First-principles data

La2Sn2O7 pyrochlore, +0.75% shear strain between [001] and [110] by PBE0 -> calculated band gap 5.19 eV [measured: unstrained La2Sn2O7 (pyrochlore, Fd-3m): band gap = 4.5 eV]